DFT results

MgAg5 (space group P-3m1, #164) by DFT (PBE) → total magnetic moment per atom 0.0 Bohr magnetons per atom